{"formula": "Li3AlP2", "sg": "#132", "xc": "DFT-HSE06", "V/N [Å³ per atom]": 16}
{"formula": "BeNiO3", "sg": "#160", "xc": "r2SCAN+rVV10", "V/N [Å³ per atom]": 9}